Calculations on chalcopyrite AlCuSe₂ with HSE06 yield a lattice thermal conductivity in its best direction at 300 K by the Boltzmann equation in HSE06 of 5.82 W/(m K).
Calculations on Ge₂Te₃ (C2) (temperature: 300) with Boltzmann equation in r²SCAN+rVV10 (remark: relaxed again to a volume 8% larger than its try's) yield a mean lattice thermal conductivity at 300 K by the Boltzmann equation in r2SCAN of 0.48 W/(m K), a lattice thermal conductivity in r2SCAN with dispersion forces at 300 K in the worst direction of 0.332 W/(m K), a ratio of the best direction's lattice thermal conductivity to the worst's at 300 K by the Boltzmann equation in r2SCAN of 1.70, a mean width of the phonons, as a share of their frequency, in r2SCAN with dispersion forces at 300 K of 2.5 % and a share of the lattice thermal conductivity that is tunnelling between modes at 300 K by the Boltzmann equation in r2SCAN of 12.51 %.